Computed values

| Crystal | Symmetry | Case | Functional | Remark | Result |
|---|---|---|---|---|---|
| rupture of the Si–N linkage upon OH⁻ attack on Si(NHSiH$_3$)$_3$–NH$_2$ (a molecular model of silicon nitride) in aqueous media | - | 3 further explicit waters, etchant at 1 mol/L, associative path | PBE0-D3(BJ)/SMD//B3LYP-D4 | this method missed its lab check; the change with temperature is unreliable; ωB97M-V's Si-N barriers are far below those from measured etch rates | decadic logarithm of the Eyring–Polanyi rate per bond in s⁻¹ at 80 °C with etchant at 1 mol dm⁻³ 2.7 |
| bare amorphous InGaZnO4 | - | O atom (bonded to C) of intact adsorbed CoCp(CO)2, coverage 0.86 per nm² | PBEsol ΔSCF on r2SCAN+rVV10 geometries | its lab check passed, but had no case like this; one small patch, and a learned potential made the glass; a bond of the surface opens | O 1s BE (vs. E$_{vac}$ of the adsorbate-free surface, one-point calibration to experiment) 539.04 eV; O 1s CLS relative to the substrate component 2.96 eV |
| cyclic adsorbate CH$_2$CH$_2$CH$_2$CH$_2$CH$_2$CH$_2$ on the Si termination of hexagonal MoSi$_2$(10$\bar{1}$1) | - | - | RPBE//rev-vdW-DF2 | the same calculation in rev-vdW-DF2 missed its lab check | ΔE$_{ads}$ (negative for stable adsorption) 0.25 eV; formation energy relative to CH$_4$(g) and H$_2$(g) 4.96 eV |
| BaPtSb | P-6m2 | r2SCAN structure | PBEsol + Boltzmann transport with a constant relaxation time | the same calculation in r2SCAN missed its lab check on Hall coefficients for a constant mean free path; without dispersion, so weakly bound layers or chains may lie too far apart; so anisotropic that a polycrystal's value can lie far from the mean | ordinary R$_H$ at 295 K (H ∥ a, low-field limit, negative if electron-like) 3.57 ×10⁻¹⁰ m³/C; initial slope dρ_H/dB of the ordinary Hall resistivity at 295 K for B ∥ c (negative if electron-like) 6.82 ×10⁻¹⁰ m³/C; directional mean of the ordinary Hall coefficient for ω$_{cτ}$ ≪ 1 at 295 K (R$_H$ < 0 for electrons) 4.65 ×10⁻¹⁰ m³/C |
| perovskite GdScO3 | - | (001) film at -1% biaxial strain, space group P21/m | r2SCAN+rVV10 | not checked against measurements; 4f levels left out | calculated bandgap energy 5.0 eV |
| Co substituting for Al at the Σ3 (112)[1$\bar{1}$0] symmetric tilt grain boundary in RuAl with the CsCl structure | - | one solute atom per 0.87 nm² | DFT (PBEsol) | not checked against measurements | energy change on moving the solute from a substitutional site in bulk RuAl to the most stable segregation site -0.55 eV |
| gas-phase oxygen atom transfer reaction MoOF$_4$ + CO → MoF$_4$ + CO$_2$ | - | - | transition-state theory with Eckart tunneling on PBE0-D3(BJ)//ωB97X-D3(BJ) | the same calculation in ωB97M-V missed its lab check on rates; spin-contaminated; part of the path wasn't followed, so the barrier may be higher; needs a change of spin, so may be far slower | log10 of the high-pressure rate constant k$_∞$ (cm³ molecule⁻¹ s⁻¹) on the singlet potential energy surface at T = 100 °C -36.2; log10 of the high-pressure rate constant k$_∞$ (cm³ molecule⁻¹ s⁻¹) on the singlet potential energy surface at T = 200 °C -31.2; log10 of the high-pressure rate constant k$_∞$ (cm³ molecule⁻¹ s⁻¹) on the singlet potential energy surface at T = 300 °C -27.9; log10 of the high-pressure rate constant k$_∞$ (cm³ molecule⁻¹ s⁻¹) on the singlet potential energy surface at T = 400 °C -25.6 |
| gas-phase dissociation ZnEt(CF3)⁻ → Zn(CF3) + C2H5⁻ | - | - | ωB97M-V//ωB97X-D3(BJ) | not checked against measurements | fragmentation energy at 0 K 3.35 eV |
| hydroxylated (101) face of α-cristobalite (SiO$_2$) bearing 4.9 Q³ silanols per nm² | - | etch step (*O)GeF3 + HCl(g) → *OH + GeClF3(g) (HCl breaking the last Ge-O back bond; once the site has reacted with 2 HF; Ge in place of the reacting Si atom; the site also has a dative bond to *OH), 1.63 nm² cell | r2SCAN+rVV10 | not checked against measurements | E$_{ads}$ = E(surface + reactant) − E(surface) − E(reactant) -0.43 eV; ΣE(isolated products) − ΣE(isolated reactants) 0.02 eV; ΔE$_{rxn}$ (separated reactants → separated products, best site found) -0.14 eV; final-state energy relative to the separated reactants (products still adsorbed) -0.51 eV |
| amorphous oxide of Ga and Zn in the atomic ratio 1:2 | - | Ga atom (neighbours O at 1.82, 1.83, 1.87 and 1.91 Å; nearest metal Zn at 3.02 Å; 5.03 Å from the defect) at an O vacancy (charge +1; the missing O was bonded to 1 Ga and 2 Zn; nearest metals Ga at 1.7 Å, Zn at 1.9 Å, Zn at 2.3 Å, Ga at 3.0 Å and Ga at 3.5 Å) | HSE06 on r2SCAN geometries | not checked against measurements; a learned potential made the glass; this method's Ga and In couplings were 30 to 70% too small in two measured radicals; the isotropic part lacks core polarization; this form is never the stable one in HSE06 | A$_{iso}$(⁶⁹Ga) 37.5 MHz; smallest-magnitude principal value of the ⁶⁹Ga hyperfine tensor 35.8 MHz; principal value of A(⁶⁹Ga) with the second-largest magnitude 35.9 MHz; ⁶⁹Ga hyperfine principal value (largest in magnitude) 40.8 MHz |
| rock salt-type AlN:Zn,V (8.33% Zn, 4.17% V, relative to all cations) | - | stress-free, one quasi-random Al42Zn4V2N48 cell | r2SCAN+rVV10 | - | effective coordination number of aluminum 5.9; average bond distance of Al to its bonded neighbors 2.022 angstrom; effective coordination number of vanadium 5.4; average bond distance of V to its bonded neighbors 1.963 angstrom; effective coordination number of zinc 5.9; average bond distance of Zn to its bonded neighbors 2.120 angstrom |
| clean ruthenium (0001) surface | - | tetrakis(ethylmethylamido)hafnium adsorbed on a full inhibitor layer of butanal (bound by butanal → C4H7O* + ½ H2; 3.8 per nm²), less one molecule per cell,, 1.57 nm² cell, gas at 10 Pa | transition-state theory on r2SCAN+rVV10 | not checked against measurements; with estimated vibrations | base-10 logarithm of the equilibrium fractional coverage of the intact adsorbate at 250 °C, without reactions -5.8 |
| the 180° domain wall on (010) in polar orthorhombic (Pca21) HfO2 | - | with the tetragonal pattern reversed and the polar layers in register, which is locally Pbca, at -2% biaxial strain across the polar axis | r2SCAN+rVV10 | not checked against measurements | calculated bandgap energy (of a single domain, on the supercell's k-mesh) 5.0 eV; calculated bandgap energy (with the walls, on the supercell's k-mesh) 4.9 eV; ΔE$_v$ (relative to single domain) -0.02 eV; CBM relative to the single-domain CBM -0.09 eV |
| (110) face of silicon in which every outermost atom carries one hydrogen atom | - | (tert-butyl)phosphine adsorbed, 1.25 nm² cell, gas at 10 Pa | transition-state theory on ωB97M-V//r2SCAN+rVV10 | not checked against measurements | base-10 logarithm of the equilibrium fractional coverage of the intact adsorbate at 250 °C, without reactions -9.0 |
| amorphous oxide of In and Ga in the atomic ratio 1:5 | - | Ga atom (bonded to 5 O; 3.69 Å from the defect) at an O vacancy holding one H (charge +1; as H on metal; the missing O was bonded to 1 In and 3 Ga; nearest metals Ga at 2.0 Å, In at 2.3 Å, Ga at 2.4 Å, Ga at 2.9 Å and In at 3.6 Å) | r2SCAN meta-GGA | not checked against measurements; a learned potential made the glass; without the cell's charged background, about 0.2 eV higher per unit of positive charge; with the core hole its sign may differ | Ga 1s BE shift (initial state only) vs. mean Ga BE of the defect-free film 0.32 eV; defect-induced initial-state shift in the Ga 1s binding energy of the same atom 0.11 eV |
| Li2In | Cmcm | r2SCAN structure, axes c < a < b | PBEsol + Boltzmann transport with a constant mean free path | the same calculation in r2SCAN missed its lab check | ordinary R$_H$ at 295 K (H ∥ a, low-field limit, negative if electron-like) 3.60 ×10⁻¹⁰ m³/C; ordinary Hall effect (OHE) coefficient in a weak b-axis magnetic field at 295 K (negative for electrons) 2.25 ×10⁻¹⁰ m³/C; initial slope dρ_H/dB of the ordinary Hall resistivity at 295 K for B ∥ c (negative if electron-like) 1.70 ×10⁻¹⁰ m³/C; directional mean of the ordinary Hall coefficient for ω$_{cτ}$ ≪ 1 at 295 K (R$_H$ < 0 for electrons) 2.52 ×10⁻¹⁰ m³/C |
| gas-phase dissociative ionization e⁻ + AlMe3(OMe2) → AlMe2(OMe2)⁺ + CH3 + 2 e⁻ | - | - | r2SCAN-D4//ωB97X-D3(BJ) | not checked against measurements | reaction threshold energy from thermochemistry at 0 K 8.18 eV |
| Si0.5Ge0.5(100)-(2×1), with one H on each dimer atom | - | band of the rock of CH3 bonded to N (the 2nd highest in wavenumber of 3 such; 3 modes per cell) at the reacting site after the step Si-H* + Hf(NMe2)4 → Si-Hf(NMe2)3* + HNMe2, 1.2 nm² cell | r2SCAN+rVV10 | one random arrangement of the alloy; the product may have lower forms | harmonic vibrational frequency (intensity-weighted average) 1148 1/cm; ν̃_harm with H replaced by ²H 923 1/cm |
| isomerization of the cyclic adsorbate cyclo[CCCH(O)CHCHCH]* to ring-opened CHCHCHCCCHO* on Mo(110) | - | - | harmonic transition-state theory on optB88-vdW//rev-vdW-DF2 | the same calculation in rev-vdW-DF2 missed its lab check on barriers | log₁₀ of the forward rate constant k$_f$ (s⁻¹) at 200 °C 4.6; log₁₀ of the forward rate constant k$_f$ (s⁻¹) at 300 °C 6.2; log₁₀ of the forward rate constant k$_f$ (s⁻¹) at 400 °C 7.3; log10(k$_{rev}$/s⁻¹) at 300 °C -1.4 |
| W_Zr defect in a free-standing 1T-ZrSe$_2$ monolayer | - | - | HSE06 hybrid DFT | such sites, shapes and spins missed their lab check | Bader (QTAIM) charge of the W atom, q = 0 1.44 e; total spin magnetisation (q = -1) 3 μB; separation between the W atom and its closest neighbour, Se, for q = -1 2.64 angstrom; Bader (QTAIM) charge of the W atom, q = -1 1.27 e |
| gaseous TiCl3(NH3)⁻ | - | triplet, anion of: amminetrichlorotitanium | ωB97M-V//ωB97X-D3(BJ) | the singlet is spin-contaminated, so the true gap is probably about twice this | singlet–triplet electronic energy gap (E$_S$ − E$_T$) 0.41 eV |
| nickel monoaluminide (NiAl) | Pm$\bar{3}$m | in compression along [110], other stresses relaxed | DFT (PBEsol) | - | compressive Cauchy stress at a compressive strain of 0.8% 1.67 GPa; compressive Cauchy stress at a compressive strain of 2% 4.05 GPa; compressive Cauchy stress at a compressive strain of 4% 7.77 GPa; compressive Cauchy stress at a compressive strain of 6% 11.0 GPa; compressive Cauchy stress at a compressive strain of 8% 13.6 GPa; compressive Cauchy stress at a compressive strain of 10% 15.2 GPa |
| Ba-doped tetragonal (P42/nmc) ZrO$_2$ with Ba on 6.25% of cation sites and compensating vacancies on 3.12% of O sites | - | stress-free, one quasi-random Zr30Ba2O62 cell | DFT (PBEsol) | not checked against measurements; the tetragonal cell is distorted, and is tetragonal only on average | mean high-frequency relative permittivity 5.47 |
| Gd,Ce-codoped m-Hf$_{0.5}$Zr$_{0.5}$O$_2$ (P21/c), 6.25% Gd and 3.12% Ce per cation site, compensating V_O on 1.56% of O sites | - | stress-free, one quasi-random Zr15Hf14Gd2CeO63 cell | r2SCAN+rVV10 | - | average clamped static dielectric constant 18.8; lowest principal clamped static permittivity ε^S 15.9; intermediate principal static dielectric constant (strain-clamped) 19.4; highest principal component of the static clamped-strain permittivity 21.1 |
| C2/m β-Ga$_2$O$_3$ with 8.33% Ti-for-Ga substitution (3.2×10²¹ dopants per cm³) | - | periodic array of neutral dopants, site beside 6 O, at the undoped r2SCAN lattice, no spin-orbit coupling | LAK on r2SCAN geometries | not checked against measurements | supercell magnetic moment per dopant atom 0.99 μB; on-site magnetic moment of titanium 0.87 μB; mag. moment on the atoms bonded to Ti -0.02 μB |
| Mn diffusion along the Σ5 (210)[001] symmetric tilt grain boundary in fcc Cu | - | - | r2SCAN meta-GGA | this method missed its lab check | Mn_Cu–V_Cu pair migration barrier along [001] 1.00 eV; Mn_Cu–V_Cu pair migration barrier along [1$\bar{2}$0] 1.00 eV; Mn interstitial/interstitialcy migration energy, [001] direction 1.15 eV; Mn interstitial/interstitialcy migration energy, [1$\bar{2}$0] direction 1.32 eV |
| Ta (single atom) / free-standing pristine 1L 1T-ZrS$_2$ | - | - | rev-vdW-DF2 on r2SCAN+rVV10 geometries | the same calculation in r2SCAN+rVV10 missed its lab check; may not be converged | E$_{bind}$ at the most favourable binding site, free-atom reference, positive when bound 6.09 eV; ΔE$_{TS}$ for atom permeation, referenced to the gas-phase atom -4.36 eV |
| wurtzite Al0.67Sc0.33N with Ga on 16.7% of the cation sites | - | stress-free, one quasi-random Al24Sc16Ga8N48 cell, uniform polarization reversal through the layered hexagonal structure | DFT-LDA | not checked against measurements | switching barrier E$_b$ 83.5 meV per formula unit; energy difference between the reversed and initial states at fixed dopant positions 2.1 meV per formula unit |
| SiH2Cl2 adsorbed on bare GaAs(110) | - | coverage 0.74 per nm², intact | r2SCAN+rVV10 | at best metastable, as a reacted form is lower in r2SCAN+rVV10 | surface deformation energy 0.03 eV; E$_{def}$(adsorbate) 0.02 eV; adsorbate-surface interaction energy relative to the deformed fragments -0.56 eV; dispersion component of the adsorption energy from the nonlocal correlation functional -0.27 eV; change in zero-point energy upon adsorption 0.01 eV; highest harmonic ν̃ of the adsorbate 2300 1/cm |
| Ir(CO)* ⟶ Ir* + CO* dissociation on the mixed Al/Ir-terminated (110) facet of IrAl | - | - | harmonic transition-state theory on optB88-vdW//rev-vdW-DF2 | the same calculation in rev-vdW-DF2 missed its lab check on barriers | log₁₀ of the forward rate constant k$_f$ (s⁻¹) at 200 °C 4.9; log₁₀ of the forward rate constant k$_f$ (s⁻¹) at 300 °C 6.2; log₁₀ of the forward rate constant k$_f$ (s⁻¹) at 400 °C 7.2; common logarithm of the rate constant of the back reaction in s⁻¹ per site, at 300 °C and unit coverages 7.9 |
| α-Al2O3 | R-3c | interstitial Cu, charge 0, spin 1/2, about C1 symmetry, nucleus: O with 4 Al at 1.80 to 2.21 Å and 1 Cu at 2.22 Å, 2.21 Å from the atom with the most spin | r2SCAN on HSE06 geometries | this charge is never the stable one; in a test radical the isotropic part was over 25% off the all-electron value | isotropic part of the ¹⁷O hyperfine tensor -177 MHz; anisotropic ¹⁷O hyperfine coupling constant b (A∥ = a + 2b) -15.0 MHz |
| an isolated pair of neutral Ni and Ba atoms | - | lowest electronic state found, relative to the separate atoms | scalar-relativistic LDA | not checked against measurements | interatomic potential at 0.7 Å 701.2 eV; interatomic potential at 0.8 Å 413.7 eV; interatomic potential at 0.9 Å 243.0 eV; interatomic potential at 1 Å 143.7 eV; interatomic potential at 1.1 Å 85.97 eV; interatomic potential at 1.2 Å 51.64 eV |